DFT results

rhombohedral perovskite KNbO3, +1% biaxial strain parallel to (0001) by HSE => calculated min. direct gap 4.623 eV
orthorhombic CSi4 in Imm2, No. 44 by r²SCAN => DOS within ~0.2 eV of EF 0.040 states/eV per atom
rhombohedral PbPd5 in R32, No. 155 by HSE => bulk modulus B0 152 GPa
rhombohedral ordered In0.25Ga0.75N in R3m, No. 160 by PBEsol0 (remark: without LO-TO splitting) => highest Γ-point phonon frequency 757 cm^-1
monoclinic AlAs3Ga4N2 in C2, No. 5, at a pressure of 8 GPa by HSE => calculated band gap 1.60 eV
PtNiB2 in Pmn21 by PET-OMat-S (machine-learned potential) => isotropic shear modulus μ (Hill approximation) 57.02 GPa, Hill-averaged Young's modulus 156.4 GPa, νH 0.372, isotropic aggregate VP 4.885 km s⁻¹, polycrystalline transverse sound velocity 2.206 km s⁻¹, Debye temperature from elastic constants 346.6 K
rhombohedral HfO6Sb2Sr in R3, No. 146 by GGA-PBEsol => bulk modulus B0 27 GPa
AgAu2In in P4/mmm by PET-OMAD-S (machine-learned potential) (remark: doubtful: it relaxed to a cell whose proportions differ from the given one's by over 8%) => bulk modulus B0 114 GPa